NiCl2·2H2O (C2/m): calculated and measured properties

Density. Calculations give 2.429 g/cm³ with PBE and 2.66 g/cm³ with r2SCAN+U+rVV10. Experiment gives 2.56 g/cm³ (293 K, flotation) and 2.622 g/cm³ (single crystal, direct density measurement).

Formation energy. Calculations give -1.084 eV/atom with r2SCAN+U+rVV10. Experiment gives -220.4 kcal/mol for NiCl2(H2O)2, or -1.062 eV/atom (formation enthalpy, 298.15 K) and -220.8 kcal/mol for NiCl2(H2O)2, or -1.064 eV/atom (formation enthalpy, 298 K).